Task: estimate the LDA (VWN) result for Pb3SnS4 (space group Amm2) (+0.8% biaxial strain in the (001) plane).
Answer: calculated band gap 0.83 eV

Task: estimate the vdW-DF-cx result for Ti2C (space group Cmcm) (remark: doubtful: it includes the strain energy of another functional's geometry).
Answer: formation energy per atom -0.69 eV per atom

Q: What does SevenNet-l3i5 (machine-learned potential) give for BaZrSb2O8 (space group P-3m1) (on the lattice of BaZrP2O8)?
A: The lowest optical-branch frequency at the BZ center (negative for an imaginary mode) is -212.6 cm-1.

Q: What does r2SCAN give for Sr2AuAg (space group P4/mmm)?
A: The formation energy per atom is -0.51 eV per atom.

Q: What does PBEsol give for TiMnAu4 (space group C2/m)?
A: The formation energy per atom is -0.26 eV per atom.

Task: estimate the r2SCAN result for C11b MoGe2 (+0.8% uniaxial strain along [001]).
Answer: lowest optical-branch frequency at the BZ center (negative for an imaginary mode) 186.8 cm-1

Q: What does HSE06 give for Rb2VCl3F (space group Immm) (+1.6% uniaxial strain along [001]) (remark: not the ground state)?
A: The lowest optical-branch frequency at the BZ center (negative for an imaginary mode) is 47.69 cm-1.

Task: estimate the OFR2 result for BaPdO3 (space group P63mc).
Answer: calculated minimum vertical band gap 1.799 eV